{"compound": "GaAl4As5", "space_group": "I-4", "system": "(210) surface", "method": "DFT-r2SCAN", "γ_surf [J/m^2]": 0.83}